{"formula": "clinopyroxene NaFeGe2O6", "case": "(0 0 1) slab, thickness t = 5.3 Å", "xc": "HSE", "remark": "not the ground state", "highest spin magnetic moment among all atomic sites [μ_B]": 4.005}
{"formula": "hexagonal YZn2Ga", "sg": "P63/mmc", "xc": "HSE", "computed band gap [eV]": 0.0}
{"formula": "rhombohedral Ti4C3O", "sg": "R-3m", "case": "(11-20) slab, thickness t = 4.6 Å", "xc": "MS0", "work function Φ [eV]": 3.6}
{"formula": "orthorhombic Sr2Au3AgGa4", "sg": "C222", "case": "Cu dopant on an Au site (5-fold site), 1 of 9 replaced", "xc": "vdW-DF2", "average DOS within approximately ±0.4 eV of the Fermi level [states/eV per atom]": 0.545}